compound & space group & case & theory & ΔE$_f$ of the defect at midgap under optimal growth conditions for its formation [eV] \\
\hline
MgHfN$_2$ & I4$_1$/amd, tetragonal & H interstitial (H$_{i}$) & the study of a defect (r2SCAN, against HSE06's band edges) & 0.93 \\